## BaTi2InO6 (Cm, #8)
MS-PBEl results
magnetic moment: 0.10 Bohr magnetons per atom

## Pu2SOF2 (P-4m2, #115)
rev-vdW-DF2+U+SOC results
magnetic moment: 1.54 Bohr magnetons per atom

## Ba6Re2N6O (R-3, #148), (0001) in-plane biaxial strain of -0.8%
SOGGA results
magnetic moment: 0.00 Bohr magnetons per atom

## CrFe4Rh (F-43m, #216), (001) in-plane biaxial strain of +0.75%
PBEsol results
remark: doubtful
magnetic moment: 0.92 Bohr magnetons per atom